Relaxed structures from a DFT study of Ga on As's site near the interface of pseudomorphic Al0.25Ga0.75As on GaAs(001)

They can include metastable forms and reference structures, such as a clean host or a free molecule. Learned potentials proposed many of the starting structures, and made any amorphous part.

A periodic cell (Al24As191Ga169), relaxed in HSE06:
384
Lattice="11.3359 11.3359 0 -11.3359 11.3359 0 0 0 34.0223" pbc="T T T"
As 1.415 1.416 0.694
As -1.416 4.252 0.694
As 4.251 4.253 0.695
As -4.253 7.084 0.694
As 1.415 7.083 0.694
As 7.083 7.084 0.695
As -7.085 9.921 0.694
As -1.417 9.92 0.695
As 4.252 9.921 0.694
As 9.92 9.921 0.695
As -4.254 12.752 0.694
As 1.415 12.752 0.694
As 7.084 12.752 0.694
As -1.417 15.589 0.694
As 4.253 15.59 0.695
As 1.415 18.421 0.694
Ga -0.001 2.834 2.114
Ga -2.834 5.668 2.113
Ga 2.833 5.668 2.114
Ga -5.669 8.503 2.113
Ga -0.001 8.501 2.112
Ga 5.667 8.503 2.114
Ga -8.503 11.337 2.114
Ga -2.836 11.336 2.112
Ga 2.834 11.336 2.113
Ga 8.502 11.337 2.114
Ga -5.669 14.17 2.114
Ga -0.001 14.171 2.113
Ga 5.669 14.171 2.112
Ga -2.835 17.004 2.114
Ga 2.834 17.006 2.112
Ga 0 19.839 2.114
As -1.417 1.417 3.531
As -4.251 4.252 3.529
As 1.416 4.252 3.531
As -7.085 7.086 3.528
As -1.417 7.084 3.529
As 4.25 7.085 3.53
As -9.92 9.92 3.531
As -4.253 9.92 3.528
As 1.415 9.919 3.526
As 7.084 9.921 3.53
As -7.085 12.753 3.531
As -1.418 12.752 3.527
As 4.253 12.754 3.527
As -4.252 15.587 3.53
As 1.416 15.59 3.527
As -1.416 18.421 3.53
Ga 0 0.001 4.949
Ga -2.835 2.836 4.946
Ga 2.833 2.834 4.947
Ga -5.668 5.669 4.944
Ga -0.002 5.669 4.948
Ga 5.667 5.668 4.947
Ga -8.501 8.502 4.946
Ga -2.835 8.502 4.943
Ga 2.831 8.503 4.945
Ga 8.502 8.503 4.946
Ga -5.668 11.335 4.948
Ga -0.003 11.334 4.941
Ga 5.667 11.339 4.946
Ga -2.834 14.169 4.945
Ga 2.836 14.173 4.94
Ga 0.001 17.004 4.946
As 1.417 12.754 6.35
As 1.417 1.418 6.364
As -1.419 4.252 6.364
As 4.25 4.251 6.363
As -4.251 7.086 6.36
As 1.415 7.087 6.363
As 7.085 7.086 6.36
As -7.085 9.918 6.364
As -1.419 9.918 6.359
As 4.247 9.922 6.36
As 9.918 9.919 6.363
As -4.25 12.752 6.363
As 7.084 12.755 6.363
As -1.415 15.584 6.36
As 4.251 15.588 6.359
As 1.418 18.421 6.363
Ga -0.001 2.835 7.781
Ga -2.836 5.671 7.78
Ga 2.832 5.669 7.779
Ga -5.666 8.5 7.78
Ga -0.004 8.503 7.779
Ga 5.665 8.505 7.773
Ga -8.502 11.336 7.781
Ga -2.834 11.333 7.779
Ga 2.827 11.342 7.773
Ga 8.501 11.338 7.779
Ga -5.668 14.169 7.78
Ga 0.005 14.165 7.773
Ga 5.667 14.174 7.779
Ga -2.832 17.002 7.773
Ga 2.837 17.004 7.779
Ga 0.001 19.838 7.779
As -1.419 1.418 9.196
As -4.253 4.255 9.197
As 1.416 4.253 9.196
As -7.082 7.084 9.197
As -1.421 7.087 9.197
As 4.25 7.09 9.19
As -9.919 9.918 9.196
As -4.25 9.916 9.197
As 1.411 9.927 9.19
As 7.08 9.92 9.19
As -1.409 12.748 9.19
As -7.084 12.753 9.196
As 4.242 12.759 9.19
As -4.247 15.587 9.19
As 1.422 15.579 9.19
As -1.416 18.417 9.19
Ga -0.001 0 10.613
Ga -2.836 2.837 10.613
Ga 2.834 2.835 10.613
Ga -5.667 5.669 10.621
Ga -0.003 5.67 10.613
Ga 5.671 5.672 10.602
Ga -8.5 8.501 10.613
Ga -2.835 8.501 10.621
Ga 2.831 8.514 10.601
Ga 8.498 8.499 10.602
Ga -5.667 11.334 10.613
Ga -0.003 11.334 10.622
Ga 5.655 11.339 10.601
Ga -2.822 14.168 10.601
Ga 2.836 14.173 10.622
Ga 0.002 16.992 10.601
As 1.417 1.417 12.027
As -1.416 4.25 12.031
As 4.258 4.259 12.014
As -4.251 7.085 12.043
As 1.413 7.102 12.013
As 7.085 7.085 12.024
As -7.087 9.921 12.031
As -1.422 9.915 12.046
As 4.248 9.922 12.025
As 9.911 9.912 12.014
As -4.234 12.75 12.013
As 1.417 12.753 12.035
As 7.067 12.757 12.013
As -1.414 15.584 12.025
As 4.255 15.592 12.046
As 1.42 18.404 12.013
Ga 2.838 5.69 13.415
Ga 5.666 8.505 13.441
Ga 2.835 11.335 13.45
Ga 8.48 11.331 13.415
Ga -5.647 14.175 13.415
Ga -0.001 14.172 13.45
Ga -2.832 17.002 13.441
Ga -0.005 19.817 13.415
Ga 0.003 2.831 13.452
Ga -2.83 5.664 13.454
Ga -5.673 8.507 13.454
Ga 0 8.494 13.459
Ga -8.505 11.339 13.452
Ga -2.843 11.337 13.459
Ga 5.676 14.17 13.459
Ga 2.833 17.013 13.459
As 1.448 4.27 14.822
As 9.899 12.722 14.822
As -7.067 12.785 14.822
As 1.385 21.236 14.821
As -4.234 4.247 14.887
As -7.089 7.102 14.887
As -1.414 7.069 14.887
As 4.254 7.087 14.856
As -4.268 9.923 14.887
As 1.418 9.917 14.87
As 7.083 9.916 14.856
As -1.419 12.755 14.87
As 4.252 12.752 14.87
As -4.249 15.59 14.856
As 1.416 15.589 14.87
As -1.421 18.42 14.856
Ga 2.851 2.852 16.27
Ga 0.035 5.637 16.276
Ga -5.666 5.67 16.287
Ga 5.683 5.683 16.277
Ga -2.836 8.501 16.288
Ga 2.84 8.498 16.281
Ga 8.487 8.488 16.279
Ga 0 11.337 16.284
Ga 5.672 11.33 16.28
Ga 11.318 11.318 16.267
Ga -5.699 11.372 16.276
Ga 8.533 14.134 16.278
Ga -2.839 14.177 16.281
Ga 2.834 14.17 16.285
Ga -0.007 17.009 16.28
Ga 2.797 19.869 16.277
Ga 1.415 1.416 17.517
As -1.308 4.143 17.713
As 4.276 4.277 17.673
As -4.251 7.085 17.713
As 1.423 7.078 17.702
As 7.084 7.085 17.702
As -1.417 9.92 17.705
As 4.255 9.917 17.703
As 9.895 9.896 17.674
As -7.194 10.029 17.712
As 7.09 12.746 17.702
As -4.258 12.76 17.702
As 1.416 12.753 17.704
As -1.42 15.591 17.703
As 4.252 15.589 17.705
As 1.409 18.427 17.701
Ga -2.792 5.627 19.119
Ga 2.861 5.669 19.104
Ga -5.709 8.545 19.118
Ga 0.009 8.501 19.114
Ga 5.671 8.5 19.122
Ga -2.836 11.345 19.114
Ga 2.836 11.334 19.117
Ga 8.501 11.309 19.104
Ga -5.667 14.198 19.104
Ga -0.003 14.173 19.117
Ga 5.669 14.162 19.114
Ga -2.837 17.008 19.122
Ga 2.825 17.006 19.114
Ga -0.028 19.838 19.104
Ga 0.078 2.757 19.318
Ga -8.579 11.412 19.319
As -4.244 4.242 20.535
As -7.094 7.093 20.535
As -1.404 7.076 20.536
As 4.255 7.085 20.547
As -4.26 9.932 20.536
As 1.417 9.92 20.541
As 7.082 9.918 20.548
As -1.417 12.754 20.541
As 4.253 12.75 20.541
As -4.251 15.592 20.548
As 1.413 15.59 20.541
As -1.419 18.419 20.548
As 1.466 4.283 20.595
As 9.888 12.704 20.595
As -7.054 12.803 20.594
As 1.367 21.225 20.595
Al -5.663 5.673 21.945
Ga -2.84 8.497 21.947
Ga 2.858 2.859 22.023
Al 0 5.681 21.982
Al 5.672 5.673 21.964
Ga 2.836 8.504 21.96
Ga 8.498 8.499 21.965
Al -5.656 11.337 21.982
Al 0 11.337 21.953
Al 5.665 11.334 21.959
Al 11.314 11.315 22.018
Ga -2.833 14.172 21.96
Ga 2.833 14.17 21.954
Ga 8.485 14.172 21.986
Al -0.003 17.002 21.959
Ga 2.835 19.822 21.986
As 1.416 1.417 23.392
As -1.414 4.252 23.383
As 4.274 4.275 23.416
As -4.254 7.083 23.37
As 1.419 7.093 23.389
As 7.083 7.083 23.385
As -7.085 9.923 23.383
As -1.418 9.919 23.366
As 4.252 9.922 23.379
As 9.902 9.903 23.413
As 7.071 12.744 23.391
As -4.244 12.756 23.389
As 1.414 12.751 23.372
As -1.415 15.589 23.379
As 4.256 15.593 23.366
As 1.408 18.407 23.391
Ga -0.001 2.834 24.809
Ga -2.836 5.67 24.799
Ga 2.835 5.681 24.816
Ga -5.666 8.501 24.799
Ga -0.004 8.509 24.799
Ga 5.666 8.504 24.8
Ga -8.502 11.336 24.809
Ga -2.827 11.333 24.799
Ga 2.832 11.338 24.796
Ga 8.491 11.334 24.816
Ga -5.656 14.171 24.816
Ga 0.001 14.169 24.796
Ga 5.66 14.174 24.8
Ga -2.833 17.003 24.8
Ga 2.838 16.996 24.8
Ga -0.003 19.828 24.816
As -4.255 4.254 26.217
As 1.414 4.256 26.224
As -7.082 7.081 26.217
As -1.416 7.086 26.216
As 4.255 7.092 26.23
As -4.251 9.92 26.216
As 1.413 9.926 26.219
As 7.074 9.919 26.23
As -7.081 12.751 26.224
As -1.411 12.75 26.219
As 4.248 12.753 26.219
As 9.917 12.752 26.224
As -4.245 15.591 26.23
As 1.416 15.585 26.219
As -1.418 18.411 26.23
As 1.415 21.254 26.224
Al -0.001 0 27.637
Ga -2.837 2.837 27.636
Ga 2.834 2.835 27.637
Al -5.668 5.669 27.635
Al -0.003 5.671 27.636
Al 5.669 5.67 27.639
Ga -8.5 8.5 27.636
Ga -2.835 8.502 27.635
Ga 2.831 8.508 27.639
Ga 8.5 8.501 27.639
Al -5.666 11.334 27.636
Al 0.001 11.338 27.637
Al 5.662 11.339 27.638
Ga -2.828 14.168 27.639
Ga 2.832 14.168 27.638
Al 0.002 16.999 27.638
As 1.414 1.415 29.049
As -1.417 4.255 29.049
As -4.254 7.083 29.049
As 1.413 7.085 29.05
As -7.082 9.92 29.049
As -1.416 9.921 29.049
As -4.252 12.75 29.05
As 7.081 12.753 29.05
As 4.252 15.589 29.049
As 1.416 18.418 29.05
As 4.253 4.254 29.05
As 7.082 7.083 29.055
As 4.249 9.925 29.055
As 9.92 9.921 29.05
As 1.414 12.751 29.054
As -1.412 15.586 29.055
Ga -0.001 2.835 30.468
Ga -2.835 5.669 30.47
Ga 2.833 5.669 30.469
Ga -5.668 8.502 30.47
Ga -0.001 8.503 30.47
Ga 5.666 8.504 30.471
Ga -8.502 11.336 30.468
Ga -2.834 11.336 30.47
Ga 2.832 11.338 30.474
Ga 8.501 11.337 30.469
Ga -5.668 14.17 30.469
Ga 0.001 14.169 30.474
Ga 5.667 14.171 30.47
Ga -2.833 17.003 30.471
Ga 2.834 17.004 30.47
Ga 0 19.838 30.469
As -1.415 1.416 31.886
As -4.254 4.254 31.887
As 1.414 4.254 31.886
As -7.083 7.083 31.887
As -1.416 7.083 31.887
As 4.252 7.083 31.888
As -9.921 9.922 31.886
As -4.254 9.921 31.887
As 1.413 9.921 31.89
As 7.082 9.922 31.888
As -1.416 12.75 31.89
As -7.083 12.751 31.886
As 4.253 12.753 31.889
As -4.254 15.589 31.888
As 1.416 15.59 31.89
As -1.415 18.419 31.888
Al 0 0.001 33.302
Ga -2.834 2.835 33.301
Ga 2.833 2.834 33.301
Al -5.668 5.669 33.303
Al -0.001 5.668 33.302
Al 5.667 5.668 33.303
Ga -8.502 8.503 33.301
Ga -2.835 8.502 33.302
Ga 2.833 8.502 33.303
Ga 8.502 8.503 33.302
Al -5.669 11.336 33.302
Al -0.001 11.336 33.305
Al 5.668 11.337 33.304
Ga -2.835 14.17 33.303
Ga 2.834 14.171 33.304
Al 0 17.005 33.304

A periodic cell (Al24As191Ga169, charge -1, net moment 1 μB), relaxed in HSE06:
384
Lattice="11.3359 11.3359 0 -11.3359 11.3359 0 0 0 34.0223" pbc="T T T"
As 1.415 1.416 0.694
As -1.415 4.252 0.693
As 4.251 4.252 0.694
As -4.253 7.084 0.694
As 1.415 7.082 0.693
As 7.083 7.084 0.694
As -7.085 9.922 0.694
As -1.417 9.92 0.694
As 4.252 9.92 0.694
As 9.92 9.922 0.694
As -4.255 12.752 0.693
As 1.415 12.752 0.694
As 7.085 12.752 0.693
As -1.417 15.59 0.693
As 4.253 15.59 0.694
As 1.415 18.422 0.693
Ga 0 2.834 2.115
Ga -2.834 5.668 2.113
Ga 2.833 5.667 2.115
Ga -5.669 8.503 2.113
Ga -0.001 8.501 2.112
Ga 5.668 8.502 2.115
Ga -8.503 11.337 2.115
Ga -2.837 11.336 2.112
Ga 2.834 11.336 2.113
Ga 8.502 11.337 2.115
Ga -5.67 14.17 2.115
Ga -0.001 14.171 2.113
Ga 5.669 14.171 2.112
Ga -2.835 17.005 2.114
Ga 2.834 17.006 2.112
Ga 0 19.84 2.115
As -1.416 1.417 3.531
As -4.251 4.252 3.529
As 1.416 4.252 3.531
As -7.085 7.086 3.529
As -1.417 7.084 3.529
As 4.251 7.084 3.53
As -9.92 9.921 3.531
As -4.253 9.921 3.529
As 1.416 9.918 3.527
As 7.085 9.921 3.53
As -7.085 12.753 3.531
As -1.419 12.753 3.527
As 4.253 12.753 3.527
As -4.253 15.588 3.53
As 1.416 15.59 3.527
As -1.417 18.421 3.53
Ga -2.834 2.835 4.949
Ga -5.668 5.669 4.946
Ga 5.666 5.668 4.949
Ga -8.502 8.503 4.949
Ga -2.835 8.502 4.945
Ga 2.832 8.502 4.947
Ga 8.502 8.503 4.948
Ga -0.003 11.334 4.942
Ga 5.668 11.338 4.948
Ga -2.835 14.169 4.947
Ga 2.836 14.173 4.941
Ga 0 17.005 4.948
Ga 0 0.001 4.952
Ga 2.833 2.834 4.95
Ga -0.001 5.668 4.95
Ga -5.669 11.336 4.95
As 1.417 12.754 6.35
As 1.417 1.418 6.367
As -1.418 4.252 6.365
As 4.25 4.251 6.365
As -4.251 7.086 6.361
As 1.416 7.086 6.364
As 7.085 7.086 6.361
As -7.086 9.919 6.365
As -1.418 9.919 6.36
As 4.249 9.921 6.361
As 9.918 9.919 6.365
As -4.251 12.753 6.364
As 7.085 12.754 6.364
As -1.416 15.586 6.361
As 4.251 15.588 6.36
As 1.417 18.422 6.364
Ga -0.001 2.835 7.787
Ga -2.836 5.67 7.782
Ga 2.832 5.668 7.785
Ga -5.667 8.501 7.782
Ga -0.003 8.503 7.781
Ga 5.667 8.503 7.779
Ga -8.502 11.336 7.787
Ga -2.834 11.334 7.782
Ga 2.829 11.341 7.773
Ga 8.502 11.338 7.785
Ga -5.669 14.169 7.785
Ga 0.004 14.166 7.773
Ga 5.667 14.173 7.782
Ga -2.834 17.004 7.779
Ga 2.836 17.004 7.782
Ga 0.001 19.839 7.785
As -1.418 1.417 9.201
As -4.253 4.254 9.197
As 1.417 4.252 9.201
As -7.083 7.084 9.197
As -1.419 7.087 9.197
As 4.251 7.088 9.195
As -9.92 9.919 9.201
As -4.25 9.917 9.197
As 1.414 9.927 9.19
As 7.081 9.919 9.195
As -7.085 12.754 9.201
As -1.41 12.751 9.19
As 4.243 12.756 9.19
As -4.248 15.588 9.195
As 1.42 15.58 9.19
As -1.418 18.418 9.195
Ga 0.001 0.002 10.625
Ga -2.835 2.838 10.619
Ga 2.832 2.833 10.625
Ga -5.667 5.669 10.621
Ga -0.004 5.669 10.619
Ga 5.668 5.669 10.614
Ga -8.499 8.502 10.619
Ga -2.835 8.502 10.621
Ga 2.832 8.513 10.607
Ga 8.501 8.502 10.615
Ga -5.668 11.333 10.619
Ga -0.001 11.336 10.62
Ga 5.657 11.339 10.606
Ga -2.824 14.168 10.607
Ga 2.835 14.171 10.621
Ga 0.002 16.994 10.606
As 1.416 1.418 12.039
As -1.415 4.25 12.035
As 4.255 4.256 12.027
As -4.251 7.086 12.039
As 1.415 7.101 12.016
As 7.085 7.085 12.031
As -7.087 9.922 12.035
As -1.419 9.918 12.039
As 4.249 9.921 12.028
As 9.914 9.915 12.027
As -4.236 12.752 12.016
As 1.417 12.753 12.036
As 7.069 12.755 12.016
As -1.416 15.586 12.028
As 4.252 15.589 12.039
As 1.418 18.406 12.016
Ga 2.827 5.682 13.433
Ga 8.487 11.343 13.433
Ga -5.655 14.164 13.433
Ga 0.006 19.825 13.433
Ga 0 2.835 13.469
Ga -2.831 5.665 13.456
Ga -5.671 8.506 13.456
Ga -0.001 8.496 13.456
Ga 5.666 8.504 13.452
Ga -8.503 11.337 13.469
Ga -2.84 11.336 13.456
Ga 2.835 11.335 13.454
Ga -0.002 14.172 13.454
Ga 5.674 14.171 13.457
Ga -2.832 17.003 13.452
Ga 2.835 17.011 13.457
As 1.444 4.265 14.843
As 9.905 12.726 14.842
As -7.073 12.781 14.843
As 1.389 21.242 14.842
As -4.241 4.247 14.879
As -7.09 7.096 14.879
As -1.413 7.076 14.879
As 4.253 7.084 14.862
As -4.261 9.924 14.879
As 1.418 9.917 14.871
As 7.086 9.917 14.862
As -1.42 12.755 14.871
As 4.253 12.752 14.871
As -4.252 15.589 14.862
As 1.416 15.59 14.871
As -1.42 18.423 14.862
Ga 0.018 0.019 16.303
Ga -2.805 2.818 16.283
Ga 2.814 2.815 16.306
Ga 0.016 5.639 16.281
Ga -5.666 5.671 16.283
Ga 5.675 5.676 16.292
Ga -8.519 8.533 16.283
Ga -2.837 8.5 16.285
Ga 2.837 8.494 16.288
Ga 8.494 8.495 16.293
Ga -0.002 11.335 16.287
Ga 5.676 11.334 16.287
Ga -5.698 11.353 16.281
Ga -2.843 14.173 16.288
Ga 2.835 14.172 16.288
Ga -0.003 17.013 16.287
Ga 1.415 1.415 17.628
As -1.368 4.204 17.722
As 4.265 4.266 17.677
As -4.252 7.085 17.708
As 1.419 7.075 17.703
As 7.084 7.085 17.704
As -1.418 9.918 17.706
As 4.255 9.917 17.703
As 9.905 9.906 17.677
As -7.133 9.969 17.722
As 7.095 12.75 17.704
As -4.262 12.756 17.703
As 1.416 12.753 17.704
As -1.419 15.591 17.704
As 4.253 15.59 17.705
As 1.413 18.431 17.704
Ga -2.813 5.648 19.107
Ga 2.849 5.655 19.113
Ga -5.689 8.523 19.107
Ga 0.004 8.495 19.116
Ga 5.671 8.5 19.126
Ga -2.841 11.341 19.116
Ga 2.836 11.334 19.119
Ga 8.516 11.322 19.113
Ga -5.682 14.187 19.113
Ga -0.003 14.173 19.119
Ga 5.675 14.166 19.116
Ga -2.837 17.008 19.126
Ga 2.83 17.011 19.116
Ga -0.015 19.853 19.113
Ga 0.063 2.774 19.206
Ga -8.563 11.4 19.205
As -4.247 4.25 20.54
As -7.087 7.09 20.54
As -1.412 7.078 20.539
As 4.252 7.083 20.544
As -4.259 9.924 20.539
As 1.415 9.919 20.541
As 7.084 9.922 20.545
As -1.418 12.752 20.541
As 4.254 12.752 20.541
As -4.253 15.589 20.544
As 1.415 15.591 20.541
As -1.414 18.421 20.545
As 1.432 4.277 20.578
As 9.898 12.738 20.577
As -7.06 12.769 20.578
As 1.401 21.235 20.577
Al -5.667 5.67 21.947
Ga -2.836 8.5 21.947
Ga 2.848 2.849 21.977
Al 0.004 5.68 21.973
Al 5.669 5.67 21.959
Ga 2.835 8.501 21.958
Ga 8.501 8.502 21.959
Al -5.657 11.341 21.972
Al -0.001 11.336 21.953
Al 5.668 11.335 21.958
Al 11.324 11.325 21.976
Ga -2.836 14.172 21.958
Ga 2.834 14.171 21.954
Ga 8.488 14.164 21.973
Al -0.002 17.004 21.958
Ga 2.827 19.825 21.973
As 1.416 1.416 23.376
As -1.417 4.253 23.377
As 4.263 4.263 23.395
As -4.254 7.083 23.371
As 1.416 7.095 23.389
As 7.083 7.084 23.38
As -7.084 9.92 23.377
As -1.416 9.92 23.372
As 4.251 9.922 23.378
As 9.912 9.913 23.394
As 7.069 12.748 23.391
As -4.242 12.752 23.389
As 1.414 12.751 23.373
As -1.415 15.588 23.378
As 4.254 15.591 23.372
As 1.412 18.405 23.391
Ga 0.001 2.833 24.792
Ga -2.835 5.669 24.792
Ga 2.836 5.675 24.802
Ga -5.668 8.502 24.792
Ga -0.001 8.51 24.799
Ga 5.667 8.503 24.795
Ga -8.503 11.337 24.792
Ga -2.826 11.335 24.799
Ga 2.832 11.337 24.794
Ga 8.495 11.334 24.802
Ga -5.662 14.172 24.802
Ga 0.001 14.169 24.794
Ga 5.659 14.171 24.8
Ga -2.834 17.004 24.795
Ga 2.835 16.996 24.8
Ga -0.003 19.832 24.802
As -1.416 1.416 26.216
As -4.255 4.255 26.216
As 1.414 4.255 26.216
As -7.082 7.082 26.216
As -1.417 7.085 26.216
As 4.254 7.088 26.223
As -9.921 9.92 26.216
As -4.252 9.92 26.216
As 1.414 9.927 26.222
As 7.078 9.92 26.223
As -7.082 12.75 26.216
As -1.41 12.751 26.221
As 4.247 12.751 26.222
As -4.249 15.591 26.223
As 1.415 15.584 26.222
As -1.417 18.414 26.223
Al -0.001 0 27.628
Ga -2.835 2.835 27.628
Ga 2.834 2.835 27.627
Al -5.668 5.668 27.632
Al -0.001 5.669 27.629
Al 5.669 5.67 27.633
Ga -8.502 8.502 27.628
Ga -2.835 8.502 27.631
Ga 2.833 8.506 27.633
Ga 8.5 8.501 27.632
Al -5.667 11.336 27.629
Al 0.002 11.339 27.638
Al 5.664 11.337 27.634
Ga -2.831 14.17 27.633
Ga 2.831 14.167 27.637
Al 0 17.001 27.634
As 1.414 1.415 29.045
As -1.416 4.254 29.046
As 4.252 4.253 29.047
As -4.254 7.083 29.049
As 1.414 7.084 29.047
As -7.083 9.921 29.046
As -1.416 9.921 29.049
As 9.92 9.921 29.047
As -4.253 12.751 29.047
As 7.082 12.753 29.047
As 4.252 15.589 29.049
As 1.415 18.419 29.047
As 7.082 7.083 29.051
As 4.251 9.923 29.052
As 1.414 12.751 29.057
As -1.414 15.588 29.052
Ga 0 2.834 30.463
Ga -2.834 5.668 30.465
Ga 2.833 5.668 30.465
Ga -5.669 8.503 30.465
Ga -0.001 8.502 30.467
Ga 5.667 8.503 30.468
Ga -8.503 11.337 30.463
Ga -2.835 11.336 30.467
Ga 2.834 11.336 30.472
Ga 8.501 11.337 30.465
Ga -5.669 14.17 30.465
Ga -0.001 14.171 30.472
Ga 5.668 14.171 30.467
Ga -2.834 17.004 30.468
Ga 2.834 17.005 30.467
Ga 0 19.838 30.465
As -1.415 1.415 31.884
As -4.253 4.254 31.886
As 1.414 4.253 31.884
As -7.083 7.084 31.886
As -1.415 7.083 31.886
As 4.252 7.082 31.886
As -9.922 9.922 31.884
As -4.254 9.922 31.886
As 1.413 9.92 31.889
As 7.083 9.922 31.886
As -7.084 12.751 31.884
As -1.417 12.75 31.889
As 4.254 12.752 31.889
As -4.255 15.589 31.886
As 1.415 15.591 31.889
As -1.415 18.42 31.886
Al 0 0.001 33.301
Ga -2.833 2.834 33.299
Ga 2.833 2.834 33.299
Al -5.668 5.669 33.301
Al 0 5.667 33.301
Al 5.667 5.668 33.302
Ga -8.503 8.504 33.299
Ga -2.835 8.502 33.3
Ga 2.833 8.501 33.301
Ga 8.502 8.503 33.301
Al -5.67 11.337 33.301
Al -0.001 11.336 33.303
Al 5.669 11.336 33.303
Ga -2.836 14.17 33.301
Ga 2.834 14.171 33.302
Al -0.001 17.006 33.303
